Simulation summary

* a regular Si-Si bond near the interface of SiO2 on Si0.75Ge0.25(001) strained to Si, 1.6 Å into the Si0.75Ge0.25 from interface 1, total charge 0, reaction: Si-Si + HF → Si-F + H-Si: HSE06 (remark: one path at one site in one model; the products have a lower arrangement; not checked against measurements) energy of the final state with respect to the neutral site plus free HF 0.30 eV